Calculated properties

compound  symmetry  system  method  remark  result
corundum (alumina)  -  interstitial H atom paired with Zn replacing Al, charge -1, spin 1/2, about C3 symmetry, nucleus: Al with 6 O at 1.85 to 1.98 Å, 3.68 Å from the atom with the most spin, mean of 3 alike  DD-PBE0 on HSE06 geometries  this charge is never the stable one; the isotropic part lacks core polarization  a$_{iso}$(²⁷Al) 4.88 MHz; ²⁷Al dipolar hyperfine coupling b (A$_{∥}$ = a$_{iso}$ + 2b) 0.65 MHz
wurtzite Al0.75Sc0.25N with As on 4.17% of the anion sites  -  stress-free, one quasi-random Al36Sc12N46As2 cell, uniform polarization reversal through the layered hexagonal structure  DFT (r2SCAN)  the same calculation in r2SCAN+rVV10 missed its lab check; real films switch at far lower fields  intrinsic coercive field from max. dE/dP along the path, forward switching 24.3 MV/cm; ideal coercive field from the steepest point of the switching energy profile, backward 21.8 MV/cm
wurtzite aluminum nitride  -  K replacing Al, charge -1, spin 1/2, about Cs symmetry, nucleus: N with 3 Al at 1.88 to 1.91 Å and 1 K at 2.29 Å, with the most spin  r2SCAN on HSE06 geometries  -  e²Qq/h (¹⁴N) 4.64 MHz; atomic spin population (Voronoi partitioning) 0.743 electrons
freestanding ZnO thin film with (0001) orientation and 7 cation layers derived from the wurtzite structure (P63mc)  -  2×2 cell, with 2 × (OH⁻ added on the positive face and H⁺ added on the negative face), doped with 2 N for O and 1 O vacancy per 36 Å² cell, dopants in the outermost cation layer at the polarization's positive face  r2SCAN+rVV10  this method missed its lab check; unsure, as the film's gap is nearly or fully closed in r2SCAN+rVV10 with the dopants in the middle  dopant segregation energy with respect to the film centre (negative if favourable) -1.994 eV per N
bare rutile GeO2(110)  -  ordered monolayer of the carboxylic acid C9H18O2 (R-COOH → RCOO* + H*, R = octyl, H* on a surface anion), 3.74 molecules per nm², 2 per cell  BEEF-vdW on rev-vdW-DF2 geometries  this kind of calculation missed its lab check; sensitive to the slab's thickness; such changes were mostly too negative  work function change upon coating (vacuum level shift, no band bending) -2.44 eV
Ca/Nb co-substituted wurtzite GaN with cation-site fractions of 8.33% Ca and 4.17% Nb  -  σ = 0, Ga$_{42}$Ca$_{4}$Nb$_{2}$N$_{48}$ SQS (one configuration), homogeneous P reversal, wurtzite → h-BN-like → inverted wurtzite  DFT (r2SCAN)  the same calculation in r2SCAN+rVV10 missed its lab check; real films switch at far lower fields  intrinsic coercive field from max. dE/dP along the path, forward switching 33.0 MV/cm; ideal coercive field from the steepest point of the switching energy profile, backward 33.7 MV/cm
transfer of a CH$_{3}$CH(CH$_{2}$)CH$_{3}$ ligand from adsorbed Al(CH$_{3}$CH(CH$_{2}$)CH$_{3}$)2(EtCp) to the Al/Co-terminated CoAl(110) surface, leaving Al(CH$_{3}$CH(CH$_{2}$)CH$_{3}$)(EtCp)*  -  -  rev-vdW-DF2  this method missed its lab check; the program warned about an electronic state; an adsorbate's ring lies on the surface, and has nearly left its metal  forward activation barrier from the adsorbed reactant 0.24 eV
zircon (ZrSiO$_{4}$)  -  Y replacing Zr paired with Y replacing Zr, charge -1, spin 1/2, about Cs symmetry, nucleus: O with 1 Si at 1.62 Å, 1 Zr at 2.11 Å and 1 Y at 2.39 Å, 2.85 Å from the atom with the most spin, mean of 2 alike  r2SCAN on HSE06 geometries  in a test radical the isotropic part was over 25% off the all-electron value  ¹⁷O isotropic hyperfine coupling constant -5.52 MHz; uniaxial hyperfine constant b of the oxygen-17 nucleus (A∥ = a + 2b) -7.28 MHz
AlI$_{3}$* on Al/Ni-terminated NiAl(110) precovered with 8.5 CO/nm²  -  surface cell area 0.94 nm²  rev-vdW-DF2  this method missed its lab check on clean surfaces  adsorption energy E$_{ads}$ (negative = bound) -0.52 eV
4H-silicon carbide  P6$_{3}$mc, #186  O replacing C paired with Ga replacing Si, 4H polytype, charge 0, spin 1/2, on the hexagonal site of Si and the quasi-cubic site of C, about C1 symmetry, nucleus: Si with 4 C at 1.88 to 1.89 Å, 2.9 Å from the atom with the most spin  hybrid DFT (HSE06)  -  atomic spin population (Voronoi partitioning) 0.029 electrons; s-orbital spin population in the atom's PAW sphere 0.003 electrons; integrated p spin density inside the atomic PAW sphere 0.002 electrons; d-orbital spin population in the atom's PAW sphere 0.007 electrons
hexagonal tantalum nitride  P$\bar{6}$m2, #187  suspended (0001)-oriented film, 1.3 nm in thickness,, 9 atomic layers, Ta-terminated on both sides, ordered Cl adlayer of 6.7 atoms/nm² on the top surface  PBEsol on rescaled r2SCAN geometries  a slightly lower magnetic state may exist  DOS at E$_{F}$ per conductor atom 0.217 states/(eV atom)
GaN(0001) with an Cl to top-Ga ratio of 3:4  -  one impact of a neutral 25 eV Ar atom, at normal incidence onto a 0 K slab, aimed 0.1 Å from the highest Ga, flight line 1.78 Å from Cl (height 1.8 Å above the top) and 1.85 Å from Cl (height 1.8 Å above the top)  RPBE on r2SCAN geometries  not checked against measurements; one trajectory, not a mean  energy of the relaxed post-impact slab and all outgoing species at rest, relative to the initial slab plus the isolated projectile 2.56 eV